First-principles data

formula, system, functional, remark, IR intensity per cell from the dynamic dipole normal to the surface [km/mol]
Q³ α-cristobalite SiO2(101) surface (4.9 SiOH nm⁻²), "band of the C-C stretch of CH3 bonded to C (the 3rd highest in wavenumber of 3 such; 2 modes per cell) at the reacting site after the step O-H* + Mo(NtBu)2(NMe2)2 → O-Mo(NtBu)2(NMe2)* + HNMe2, 1.6 nm² cell", rev-vdW-DF2, not checked against measurements; the product may have lower forms, 0.4
Si(110) slab with H atoms on the remaining surface sites, "band of the Si-H stretch of SiH bonded to three Si (2 modes per cell) beside the reacting site before the step SiH3Cl(g) → SiH3* + Cl* (at two bonded surface atoms (bare Si and bare Si)), 1.3 nm² cell", r2SCAN+rVV10, not checked against measurements, 18